First-principles data

With PET-MAD-S 1.6 (machine-learned potential), we obtain for ordered Mg0.5Cd0.5Te (P3m1) (uniaxial strain ∥ [11-20]: -1.5%) a strain energy Es of 0.886 meV atom⁻¹ and a uniaxial tensile stress (negative in compression) of -0.528 GPa.

Calculations on cubic STO (+1.5% [110]/[001] shear strain) with PBEsol yield a strain energy Es of 0.929 meV atom⁻¹ and a shearing stress of 1.710 GPa.

Calculations on NaAgO (F-43m) (+2% equibiaxial strain in (001), other strain components zero) with PET-MAD-S 1.6 (machine-learned potential) yield a strain energy Es of 6.000 meV atom⁻¹ and an average in-plane stress (tensile positive) of 3.138 GPa.

With rigid-ion Morse (force field), we obtain for Mg2TiGeO6 (R3) (uniaxial strain ∥ [0001]: +0.5%) a strain energy Es of 0.202 meV atom⁻¹ and a uniaxial tensile stress (negative in compression) of 1.267 GPa.